Computed values

tetragonal AlInP₂(100) [zincblende (110)] on top of rhombohedral AlF₃(10-14)
functional: r2SCAN+rVV10 with HSE06 band edges
ΔEv (AlInP₂ relative to AlF₃): 6.63 eV
ΔEc (AlInP₂ relative to AlF₃): -1.93 eV